DFT results

Compound  Symmetry  Functional  Result
cubic SrZn3O4  Pm-3m  DFT (PBEsol)  density of electronic states g(E) within roughly 0.2 eV on either side of the Fermi level 0.181 states/eV per atom; arithmetic mean of the Voigt and Reuss shear moduli 70.00 GPa; polycrystalline Young's modulus (Hill) 180.3 GPa; stiffness matrix element C11 237.6 GPa; stiffness matrix element C12 93.40 GPa; stiffness matrix element C44 68.63 GPa
rhombohedral Ni5Al2  R-3m  DFT (PBEsol)  density of electronic states g(E) within roughly 0.2 eV on either side of the Fermi level 0.601 states/eV per atom; arithmetic mean of the Voigt and Reuss shear moduli 56.76 GPa; polycrystalline Young's modulus (Hill) 155.1 GPa; stiffness matrix element C11 345.1 GPa; stiffness matrix element C12 151.8 GPa; stiffness matrix element C13 88.00 GPa